[DFT (PBE)] Na2LiSbO4 (P-6m2), -1% biaxial strain in the (0001) plane: atomic volume = 13 A^3/atom
[DFT (r2SCAN)] LaLuSc2O6 (P-3m1), +1% biaxial strain in the (0001) plane, other dimensions held: direction-averaged hole mass mh (harmonic mean) = 1.997 m₀, ΔE vs. the undeformed cell = 2.785 meV/atom, average in-plane stress (tensile positive) = 3.540 GPa